DFT results

Task: estimate the r2SCAN+U result for Ba2InUO6 (I4/m, No. 87).
Answer: abs(m_spin) on U (SOC) 0.83 Bohr magnetons

Q: What does r²SCAN give for TiNbAu4 (P4/mmm)?
A: The abs(m_spin) on Ti (SOC) is 0.83 Bohr magnetons, the abs(m_spin) on Nb (SOC) is 0.21 Bohr magnetons and the spin contribution to the total magnetic moment with SOC is 1.46 μB per formula unit.

Q: What does r²SCAN give for CuTa2O6 (P-1, No. 2)?
A: The abs(m_spin) on Cu (SOC) is 0.69 Bohr magnetons.

Task: estimate the r²SCAN result for Am8Sb3O8 (C2/m, No. 12).
Answer: abs(m_spin) on Sb (SOC) 0.26 Bohr magnetons and spin contribution to the total magnetic moment with SOC 46.85 μB per formula unit

Q: What does r²SCAN give for Mn3Pd12Au (P4/mmm)?
A: The abs(m_spin) on Mn (SOC) is 4.19 Bohr magnetons.

Task: estimate the r²SCAN result for Mn2Os(CN)6 (P-31m, No. 162).
Answer: abs(m_spin) on Mn (SOC) 4.23 Bohr magnetons

Task: estimate the r²SCAN result for FeRu2Ir9 (P4/mmm).
Answer: abs(m_spin) on Fe (SOC) 3.25 Bohr magnetons

Q: What does r²SCAN give for ZnPt2O6 (P-31m, No. 162)?
A: The abs(m_spin) on Pt (SOC) is 0.22 Bohr magnetons, the abs(m_spin) on O (SOC) is 0.19 Bohr magnetons and the spin contribution to the total magnetic moment with SOC is 1.77 μB per formula unit.

Q: What does r²SCAN give for HgFe(SCN)4 (I-4, No. 82)?
A: The abs(m_spin) on Fe (SOC) is 3.22 Bohr magnetons and the spin contribution to the total magnetic moment with SOC is 4.00 μB per formula unit.

Q: What does r²SCAN give for V2Co2Ir2ZnAl (P-4m2, No. 115)?
A: The abs(m_spin) on Co (SOC) is 1.63 Bohr magnetons.

Task: estimate the r²SCAN result for FeRh2Pt (Pmm2, No. 25).
Answer: abs(m_spin) on Fe (SOC) 3.35 Bohr magnetons, abs(m_spin) on Pt (SOC) 0.25 Bohr magnetons and spin contribution to the total magnetic moment with SOC 4.03 μB per formula unit

Q: What does r²SCAN give for PtAlIrO6 (P-31c, No. 163)?
A: The abs(m_spin) on Ir (SOC) is 0.52 Bohr magnetons and the spin contribution to the total magnetic moment with SOC is 1.54 μB per formula unit.